DFT results

r²SCAN predicts that tetragonal ordered Cs₀.₅Li₁.₅HgS₂ (space group I4̄m2) has a volume per atom of 23.1 Å3/atom. r²SCAN predicts that Ca3Ag4Pb2 (space group P-6m2) has a volume per atom of 24.9 Å3/atom. r²SCAN gives orthorhombic HfNiSi (space group Pnma) (no spin) a volume per atom of 14.4 Å3/atom. r²SCAN predicts that U3CS (space group Cm) has a volume per atom of 18.4 Å3/atom.